Simulation summary

crystal & symmetry & case & lab value & functional & result \\
\hline
trigonal BaGe4O9 & P321 & Ga_Ge center & - & r²SCAN, against HSE06's band edges & deepest defect level measured from the nearest band edge 1.63 eV; acceptor level above the VBM 1.63 eV \\
tetragonal HfZrC2 & P4/mmm & - & - & r²SCAN+rVV10 & cell volume per atom 12.7 Å3/atom \\
SrTiSi3O9 & P-6c2 & - & - & r²SCAN & formation enthalpy -3.18 eV/atom \\
orthorhombic TiFe14Ga & Cmmm & - & - & r²SCAN & magnetization M 2.13 Bohr magnetons per atom \\
LuBi(BO3)2 & R-3 & - & - & HSE06 & magnetization M 0.00 Bohr magnetons per atom \\
tetragonal Zr3Si2 & P4/mbm & - & formation enthalpy -385 kJ/mol (298 K) & GGA-PBEsol & formation enthalpy -0.96 eV/atom \\
2H-SnS2 & - & - & band gap 2.1 eV (berndtite) & G₀W₀@r²SCAN & bandgap calculated with G0W0 2.30 eV \\
body-centered cubic V & - & - & - & RPA on RPBE's orbitals, for r²SCAN's lowest face & surface energy in the random phase approximation 2.49 J m-2 \\
Sr2LuSbO6 & P21/c & no spin & - & r²SCAN & formation enthalpy -2.95 eV/atom \\
tetragonal CeMgGa3 & I-4m2 & - & - & r²SCAN+rVV10 & ρ 6.09 g cm⁻³; energy above the lowest-energy combination of other phases 2 meV/atom; atomisation energy per atom 3.56 eV/atom; N(E_F) 0.47 per eV per atom \\
tetragonal Nb7Ga24Pb & P4/mmm & - & - & r²SCAN & cell volume per atom 16.4 Å3/atom \\
rhombohedral Ca3GeN3 & R-3 & - & - & HSE06 & theoretical E_gap 1.22 eV \\
tetragonal Li3CuO3 & P42/mnm & - & - & r²SCAN & electron polaron level below the CBM 1.17 eV; self-trapping energy E_ST for electrons 0.46 eV; depth of the self-trapped electron level on Cu 1.17 eV \\
monoclinic Sb3Te2Se2 & C2/m & - & - & r²SCAN+rVV10 & ρ 6.05 g cm⁻³; energy above the lowest-energy combination of other phases 80 meV/atom; atomisation energy per atom 2.81 eV/atom; N(E_F) 0.39 per eV per atom \\
orthorhombic YTh5 & Cmmm & - & - & r²SCAN & B_0 52 GPa \\
triclinic LiBeBO3 & P-1 & - & - & HSE06 & theoretical E_gap 8.22 eV \\
monoclinic Hg2Sn3Se8 & C2/m & - & - & r²SCAN+rVV10 & cell volume per atom 26.4 Å3/atom \\
PtGeSe & Pca21 & - & - & HSE06 with spin-orbit coupling where it matters, averaged at 300 K, over all directions & HSE06 mean hole effective mass m_h* 0.32 m_e \\
DyBiSe3 & Pnma & - & - & a fit to the RPA's screening (on r²SCAN's bands) & screening parameter 1.23 Å⁻¹ \\
(111)-oriented cubic In4GeS4 surface & Pa-3 & - & - & r²SCAN & surface energy γ 0.58 J m-2 \\
monoclinic GaMoO3 & P21/m & - & - & r²SCAN+U+rVV10 & highest magnetic moment on any atom 1.72 μ_B; magnetisation μ_0M 0.00 T; E(lowest non-FM order) − E(FM) -75 meV per magnetic atom \\
cubic Mg26HgSe27 & Fm-3m & - & - & r²SCANh & formation enthalpy -1.44 eV/atom \\
(332)-oriented tetragonal Mo5Cr4 surface & I4/mmm & spin-restricted & - & LDA & work function Φ 4.41 eV \\
HgCd2SeS2 & Cmc21 & neutral Cd vacancy, Cd-rich & - & r²SCAN+rVV10 & ΔE_f 3.56 eV \\